compound  theory  remark  RI at 633 nm
a-BN:H (47 at.% B, 47 at.% N and 6 at.% H, mass density 2.280 g cm⁻³)  r2SCAN with HSE06's shift  a learned potential made the glass; this method failed a lab check: refractive index  2.036
a-Si–La–O–N (29.3 at.% Si, 7.3 at.% La, 50.7 at.% O and 12.7 at.% N)  r2SCAN with HSE06's shift  a learned potential made the glass  1.726
amorphous Sn50Zn22Mg17Al11 oxide  r2SCAN with HSE06's shift  a learned potential made the glass  1.967
a-BN:H (48 at.% B, 44 at.% N and 8 at.% H, mass density 2.924 g cm⁻³)  r2SCAN with HSE06's shift  a learned potential made the glass; this method failed a lab check: refractive index  2.293
amorphous C45B26N24Si5 at 2.987 g/cm³  r2SCAN with HSE06's shift  a learned potential made the glass; this method failed a lab check: refractive index  2.814
amorphous Zn64Sn20Si16 oxide  r2SCAN with HSE06's shift  a learned potential made the glass  1.925
amorphous Si60N40 at 2.467 g/cm³  r2SCAN with HSE06's shift  a learned potential made the glass; this method failed a lab check: refractive index  2.995
a-Zn–Ge–Ga–O (28.3 at.% Zn, 10.9 at.% Ge, 4.3 at.% Ga and 56.5 at.% O)  r2SCAN with HSE06's shift  a learned potential made the glass  1.922
a-SiN (mass density 2.854 g cm⁻³)  r2SCAN with HSE06's shift  a learned potential made the glass; this method failed a lab check: refractive index  2.472
amorphous Zn78Ga12W10 oxide  r2SCAN with HSE06's shift  a learned potential made the glass  2.029
a-Zn–Ge–Al–O (23.6 at.% Zn, 12.7 at.% Ge, 5.9 at.% Al and 57.8 at.% O)  r2SCAN with HSE06's shift  a learned potential made the glass  1.852
a-BN:H (35 at.% B, 35 at.% N and 30 at.% H, mass density 2.895 g cm⁻³)  r2SCAN with HSE06's shift  a learned potential made the glass; this method failed a lab check: refractive index  2.150
a-SiBN:H (15 at.% Si, 22 at.% B, 31 at.% N and 32 at.% H, mass density 2.492 g cm⁻³)  r2SCAN with HSE06's shift  a learned potential made the glass; this method failed a lab check: refractive index  2.177
a-BN:H (57 at.% B, 38 at.% N and 5 at.% H, mass density 3.420 g cm⁻³)  r2SCAN with HSE06's shift  a learned potential made the glass; this method failed a lab check: refractive index  2.731
a-Zn–In–W–O (35 at.% Zn, 4.9 at.% In, 4.4 at.% W and 55.7 at.% O)  r2SCAN with HSE06's shift  a learned potential made the glass  2.087
a-Zn–Hf–Sn–In–O (18.8 at.% Zn, 9.6 at.% Hf, 9.2 at.% Sn, 2.4 at.% In and 60 at.% O)  r2SCAN with HSE06's shift  a learned potential made the glass  2.059